## chalcopyrite ZnGeAs2 (I-42d), Ir substituting for Zn, 1 in 8
rev-vdW-DF2 results
remark: doubtful: it includes the strain energy of another functional's geometry
substitution energy: 1.20 eV

## AlLuMgO₄ (#160), neutral magnesium on the aluminum site (Mg_Al), simulation box of 28 atoms
r2SCAN+D4 results
net spin moment of the cell: 1 μB
largest spin moment on one atom: 0.092 μB